First-principles data

## gallium nitride (GaN), N vacancy neighboring an O substitutional on N, charge +1, spin 1/2, about Cs symmetry, nucleus: Ga with 3 N at 1.94 to 1.97 Å, 3.12 Å from the atom with the most spin, mean of 2 alike
r2SCAN on HSE06 geometries results
e²qQ/h for ⁶⁹Ga: 34.2 MHz
Voronoi spin population of the atom: 0.147 electrons

## tetragonal (P42/nmc) HfO2 with S on 6.25% of the anion sites, fully relaxed Hf32O60S4 supercell
DFT-LDA results
remark: the same calculation in r2SCAN+rVV10 missed its lab check; the tetragonal cell is distorted, and is tetragonal only on average; linear only in small fields
one third of the trace of the static dielectric tensor at fixed strain: 29.7
smallest principal value of εr^S (static): 21.1
intermediate principal static dielectric constant at constant strain: 32.5
maximum principal value of the clamped static dielectric tensor (constant strain): 35.6